nitrogen-substituted HfO₂ in the antipolar orthorhombic Pbca structure (6.25% of anion sites substituted, compensating vacancies on 3.12% of oxygen sites) (stress-free, Hf32O58N4 cell) was studied in HSE06 on r2SCAN+rVV10 geometries (remark: not checked against measurements), where its computed band-gap energy (counting any defect levels) equals 4.27 eV.
Within DFT-HSE06, C on Si's site next to interstitial H in diamond cubic Si (space group Fd-3m) (net spin 1 μB at charge 0 and 0 μB at charge -1) (remark: such values missed their lab check) is found to have a photoluminescence linewidth at 0 K for recombination of a valence-band hole with the defect in charge state -1 of 0.13 eV.
Within PBEsol ΔSCF on r2SCAN+rVV10 geometries, an O atom (bonded to C and Hf; one of 4 alike) of intact adsorbed Hf(OEt)4 on (101)-oriented α-cristobalite SiO₂ with a single-silanol surface concentration of 4.9 × 10¹⁴ cm⁻² (coverage 0.61 per nm²) (remark: its lab check passed, but had no case like this; at best metastable, as a reacted form is lower) is found to have an O 1s BE (vs. E_vac of the adsorbate-free surface, one-point calibration to experiment) of 536.68 eV and an O 1s BE shift from the substrate signal of -1.26 eV.
Within scalar-relativistic LDA, an isolated pair of neutral Ne and Y atoms (lowest electronic state found, relative to the separate atoms) (remark: not checked against measurements) is found to have an interatomic potential at 1.8 Å of 2.065 eV, an interatomic potential at 2 Å of 0.850 eV, an interatomic potential at 2.2 Å of 0.345 eV, an interatomic potential at 2.4 Å of 0.141 eV, an interatomic potential at 2.6 Å of 0.056 eV and an interatomic potential at 2.8 Å of 0.014 eV.
Within r2SCAN on HSE06 geometries, Al_Si in β-silicon nitride (charge 0, spin 1/2, about Cs symmetry, nucleus: N with 2 Si at 1.77 Å and 1 Al at 1.91 Å, with the most spin) (remark: in a test radical the isotropic part was over 25% off the all-electron value) is found to have an isotropic ¹⁴N hfcc of 39.0 MHz and a ¹⁴N anisotropic hyperfine constant b (A∥ = a + 2b) of 30.4 MHz.
Al-doped m-HfO₂ (P21/c), 6.25 cat% Al, with 1.56% compensating O vacancies (clamped to the polar phase's (111) plane at +1% biaxial strain, in its own lowest orientation, one quasi-random Hf30Al2O63 cell) was studied in DFT-PBEsol (remark: not checked against measurements; the monoclinic phase is strongly distorted), where its film energy relative to the polar orthorhombic phase (Pca2_1) film equals 25.8 meV per formula unit.
An O atom (bonded to 3 In and 1 Zn; 3.87 Å from the defect) at interstitial H (charge +1; as a hydroxyl; nearest metals Zn at 2.3 Å, Zn at 2.4 Å, Zn at 2.8 Å, In at 2.9 Å and Zn at 2.9 Å) in amorphous In-Ga-Zn-O (In:Ga:Zn = 4:2:3) was studied in DFT-r2SCAN (remark: not checked against measurements; a learned potential made the glass; without the cell's charged background, about 0.2 eV higher per unit of positive charge; with the core hole its sign may differ), where its initial-state chemical shift of the O 1s binding energy from its mean in the defect-free film equals 0.05 eV and its initial-state ΔBE(O 1s) vs. the same atom without the defect equals 0.11 eV.
the reaction Ru(cymene)(chd)* + O* → Ru(cyclo[CH2CHCHCHCHCH])(cymene)* + OH* on Ru(10-11) (chd: 1,3-cyclohexadiene, cymene: p-cymene) was studied in harmonic transition-state theory on RPBE//rev-vdW-DF2, where its log₁₀(k1/s⁻¹), forward step, per site with θ = 1 for each adsorbed reactant, T = 200 °C equals -7.9, its log₁₀(k1/s⁻¹), forward step, per site with θ = 1 for each adsorbed reactant, T = 300 °C equals -4.3, its log₁₀(k1/s⁻¹), forward step, per site with θ = 1 for each adsorbed reactant, T = 400 °C equals -1.7 and its log10 kb (s⁻¹ per site, unit coverages) at 300 °C equals -18.4.
Within a mean-field microkinetic model on optB88-vdW//rev-vdW-DF2 (worse than guessing on published processes), thermal ALD of Mo on Mo(321) using MoO₂I₂ and H₂ (doses: 10 Pa for 2 s then 100 Pa for 10 s, with 5 s purges) (remark: this model missed its lab check; every site acts as a step edge in the model; saturation is unsure, as dense layers rebuild the surface; no growth of Mo, with solid MoO2 favoured; that may be false, as this functional puts deposition too far uphill; not yet steady) is found to have a net growth per cycle (GPC) of Mo at 200 °C of 0.014 atoms/nm².
Within r2SCAN-D4/SMD//B3LYP-D4, hydrolytic cleavage of the silicon–tin bond of the SiGeSn model compound SiF₃-SnH₃ by H2O in an aqueous medium (3 further explicit waters, in pure water, associative path) (remark: this method missed its lab check; the change with temperature is unreliable) is found to have a log10 of the pseudo-first-order Eyring rate constant per bond in s⁻¹ at 80 °C in pure water of 5.7 and a log10 of the pseudo-first-order Eyring rate constant per bond in s⁻¹ at 160 °C in pure water of 5.4.
Within RPBE//rev-vdW-DF2, Rh(PF₃) on the (111) surface of rhodium (remark: the same calculation in rev-vdW-DF2 missed its lab check; some starts fell apart, so it may be short-lived) is found to have a formation energy referenced to solid Rh and gas-phase HF, PH₃ and H₂ of -0.93 eV.
gaseous RhF3 (name: rhodium trifluoride) was studied in PBE0-D3(BJ)//ωB97X-D3(BJ) (remark: not checked against measurements), where its vertical IP equals 11.54 eV and its E(neutral) − E(anion) with both at the neutral equilibrium geometry equals 2.90 eV.
An O atom (bonded to 2 Ga and 1 Zn; 3.75 Å from the defect) at interstitial H (charge +1; as a hydroxyl; nearest metals Ga at 2.4 Å, Zn at 2.4 Å, Ga at 2.6 Å, Ga at 3.1 Å and Ga at 3.2 Å) in amorphous gallium-zinc oxide (5:1 Ga:Zn) was studied in LAK on r2SCAN geometries (remark: such values missed their lab check; a learned potential made the glass), where its NQCC C_Q for ¹⁷O equals 5.05 MHz.
the encounter complex of SiCl₃(CH₂CH₂CH₃) and Si(OH)(OSiH₃)₃ on the gas-phase pathway to Si(OSiH₃)₃(OSiCl₂(CH₂CH₂CH₃)) and HCl (singlet; second reactant: a molecular model of a lone silanol; surface modeled: silica) was studied in r2SCAN-D4//ωB97X-D3(BJ) (remark: not checked against measurements), where its ΔH(298 K) relative to separated reactants equals -21.9 kJ mol⁻¹.
An ordered monolayer of the thiol C12H26S (R-SH → RS* + ½ H2, R = dodecyl) on clean Cu(100) was studied in BEEF-vdW on rev-vdW-DF2 geometries (remark: this kind of calculation missed its lab check; without the metal adatoms that real thiolates bind), where its energetically most favorable coverage on a per-molecule basis (out of 3.94, 4.51 and 5.26) equals 4.51 molecules/nm².
Within HSE06 ΔSCF on r2SCAN+rVV10 geometries, a Br atom (bonded to Ga of the surface) of reacted HBr (split into Br (on Ga) and H (on N)) on bare GaN(10-10) (coverage 1.01 per nm²) (remark: its lab check passed, but had no case like this; other products may be lower) is found to have a Br 3d5/2 BE (vs. E_vac of the adsorbate-free surface, one-point calibration to experiment) of 73.66 eV.
The reaction O-H* + MoO2Cl2 → O-MoO2Cl* + HCl at a full inhibitor layer of butanethiol (bound by BuSH + OH* → C4H9S* + H2O; 3.1 per nm²) on amorphous Ta₂O₅ with 4.7 OH/nm² (1.27 nm² cell, gas at 10 Pa) was studied in transition-state theory on rev-vdW-DF2//r2SCAN+rVV10 (remark: not checked against measurements; one patch of a glass that a learned potential made; the slab has a lower form; with estimated vibrations), where its log10 of the forward rate constant from the adsorbed state (s⁻¹) at 400 °C equals 6.3.
a V_O+2H complex in a-InGaO (In:Ga = 1:1) was studied in HISS (remark: a learned potential made the glass; not checked against measurements; a larger cell would probably lower r2SCAN's barrier at some sites), where its H₂ formation barrier standard deviation over sites (lowest single hop from two metal-bound H, defect charge 0) equals 0.18 eV.
A Ga atom (with a share of the trapped electrons; neighbours O at 1.85, 1.89 and 1.97 Å; nearest metal In at 2.64 Å; 1.71 Å from the defect) at an O vacancy (charge 0; the missing O was bonded to 3 In and 1 Ga; nearest metals Ga at 1.7 Å, In at 2.2 Å, In at 2.5 Å, In at 2.6 Å and Zn at 3.1 Å) in amorphous In-Ga-Zn-O (In:Ga:Zn = 1:3:2) was studied in r2SCAN ΔSCF (remark: not checked against measurements; a learned potential made the glass), where its ΔEB(Ga 2p) with respect to the pristine-film Ga average equals -0.77 eV.
The I2 stacking fault on (0001) in BeO (space group P63mc) (under 3% compressive strain along the plane's normal, counting the work against that constant stress) was studied in LDA on r2SCAN geometries (remark: not checked against measurements), where its fault energy per unit area equals 87.5 mJ/m².
Within DFT-r2SCAN, Clᵢ in CuAu-I ordered In₀.₅Ga₀.₅As (an ordered alloy, in the lowest form on its migration path) (remark: a rival form or path lies close; not checked against measurements) is found to have a relaxation volume in charge state +1 with the Fermi level at the valence band maximum of 26.9 Å3 and a relaxation volume ΔV_rel of the +1 charge state, Fermi energy at the conduction band edge of 42.2 Å3.
Within rev-vdW-DF2//r2SCAN+rVV10, GaI₃ adsorbed on hydroxylated α-Al₂O₃(0001) with 15.3 × 10¹⁴ bridging OH per cm² (coverage 0.73 per nm², intact) (remark: not checked against measurements; counts from the monomer, though the vapour can be largely dimers) is found to have an E_ads (negative for stable adsorption) of -1.54 eV.
Al on Ga's site with added H near the interface of amorphous Al2O3 on amorphous InGaZnO4 (0.4 Å into the amorphous InGaZnO4 from interface 1) was studied in DFT-r2SCAN (remark: one site in one model; not checked against measurements), where its hydrogen binding energy (positive when bound, relative to the free atom) for EF at the top of the valence band of amorphous InGaZnO₄ equals 5.14 eV, its binding energy Eb referenced to an isolated H atom, positive for a bound state, for the Fermi level at the middle of the amorphous InGaZnO₄ band gap equals 4.38 eV and its Eb(H) at EF = EC of a-InGaZnO₄ (vs. free H atom, Eb > 0 means bound) equals 3.63 eV.
Within PBEsol + Boltzmann transport with a constant mean free path, hexagonal Al₉BaNi₂ (space group P6/mmm, No. 191) (r2SCAN structure) (remark: the same calculation in r2SCAN missed its lab check; a component's sign depends on the scattering that is assumed) is found to have an ordinary low-field Hall coefficient RH for B ∥ a at 295 K (negative for electrons) of -0.880 ×10⁻¹⁰ m³/C, a low-field ordinary RH (295 K, H ∥ c) of 2.92 ×10⁻¹⁰ m³/C and an ordinary RH at 295 K (low-field limit, directional average, negative if electron-like) of 0.386 ×10⁻¹⁰ m³/C.